Compound  Symmetry  System  Method  Remark  Result
Co4Pt5Cu  No. 123  under biaxial strain of +3% in the (001) plane, other dimensions fixed  MACE-MPA-0 (machine-learned potential)  -  elastic strain energy 34.67 meV/atom; mean in-plane stress σ∥ (positive = tensile) 12.50 GPa
TaFe4Hg  F-43m  -  GGA-PBEsol  -  calculated VBM–CBM gap 0.0 eV
Ru6CoAu  Pm-3  on the lattice of Ru6CoCu  GGA-PBEsol  doubtful  total magnetic moment per atom 0.1 Bohr magnetons per atom
Ca4HgSn2  No. 166  -  r²SCAN  -  D_calc 4.516 g/cm³; average nearest-neighbour interatomic distance 3.268 angstrom; cell parameter a 5.380 angstrom; c-axis length 26.33 angstrom; average distance from the Hg site to its 8 nearest neighbors 3.289 angstrom
Ag4In4Se5S3  P1  +2% biaxial strain in the (001) plane, other dimensions held  sX-LDA  -  calculated direct band gap 1.105 eV
TiMoCr2N4  No. 25  at a pressure of 4.5 GPa  PET-OMat-S (machine-learned potential)  -  V/N 9 Å³ per atom
MoVTe4  No. 164  -2% equibiaxial strain in (0001)  rev-vdW-DF2  -  density of states within about 0.4 eV of the Fermi energy 0.498 states/eV per atom; electron spin polarization in an energy window around EF -4.20 %; maximum local spin moment 0.772 Bohr magnetons; elastic strain energy 8.664 meV/atom; mean in-plane stress σ∥ (positive = tensile) -2.706 GPa
CTe2  Cmce  at 0.5 GPa  LDA  -  density of states within about 0.2 eV of the Fermi energy 0.143 states/eV per atom; Voigt–Reuss–Hill shear modulus 8.28 GPa; Hill-averaged Young's modulus 19.87 GPa; Poisson's ratio (Hill) 0.200